Task: estimate the DFT (r2SCAN) result for c-BP.
Answer: shear modulus 174 GPa and Young's modulus 388 GPa
When it is measured, the shear modulus is 136 GPa and the Young's modulus is 324 GPa.